DFT results

When the (010) facet of lanthanum tantalate [C2/c] (against: SiC) is calculated with band alignment (HSE06, as a correction to r²SCAN), the barrier for electrons from cubic SiC by HSE06 is 2.09 eV, the barrier for holes from cubic SiC by HSE06 is 1.34 eV and the limiting barrier from cubic SiC by HSE06 at the most stable face is 1.34 eV.
When the (010) facet of neodymium samarium tantalum oxide NdSm2Ta3O12 [P2/c] is calculated with band alignment (HSE06, as a correction to r²SCAN) (remark: 4f levels left out), the barrier for electrons from cubic SiC by HSE06 is 1.58 eV, the barrier for holes from cubic SiC by HSE06 is 1.80 eV and the limiting barrier from cubic SiC by HSE06 at the most stable face is 1.58 eV.